Simulation summary

InGa4AlSb6 in No. 156
functional: DFT-r2SCAN
calculated density: 5.307 g/cc
mean NN distance: 2.678 Å
unit cell dimension a: 4.377 Å
c-axis lattice parameter: 21.71 Å
average nearest-neighbor distance at the 4-coordinate Sb site: 2.692 Å

HfSiO4 in No. 65
functional: DFT-r2SCAN
computed band gap E_g: 2.46 eV
experimental value: HfSiO4 (amorphous): band gap = 6.0 eV

beta-Si3N4 in P63/m, +2% uniaxial strain along [1-100], other dimensions held
functional: DFT-PBE
uniaxial stress (tension positive): 7.933 GPa

Nb2CPb in No. 194
functional: DFT-r2SCAN
cell volume per atom: 16.6 A^3/atom

cubic Laves phase Au2Pb, (001) in-plane biaxial strain of +0.8%
functional: DFT-r2SCAN
remark: doubtful: the k-mesh, or the interpolation on it, may be too coarse
strain energy: 0.920 meV per atom
average of the two in-plane principal stresses (tension taken as positive): 0.857 GPa

spinel MgGa2O4, under 3 GPa
functional: DFT-PBEsol
unit cell dimension a: 8.320 Å
calculated density: 5.254 g/cc
mean NN distance: 1.968 Å
shortest bond length from Mg to its first coordination sphere: 1.958 Å
distance from magnesium to the furthest atom in its first coordination sphere: 1.958 Å
volumetric change: -1.621 %
experimental value: MgGa2O4 (inverse spinel, Fd-3m) at ambient pressure: density = 5.33 g/cm³; MgGa2O4 (spinel, Fd-3m) at ambient pressure: a = 8.279 Å (polycrystal, quenched)

NbMo in R-3m
functional: DFT (LDA)
cell volume per atom: 16.4 A^3/atom

ordered Si0.25Ge0.75 in No. 156
functional: DFT-PBE
calculated density: 4.449 g/cc
mean NN distance: 2.450 Å
unit cell dimension a: 4.005 Å
c-axis lattice parameter: 6.610 Å
average nearest-neighbor distance at the 4-coordinate Si site: 2.445 Å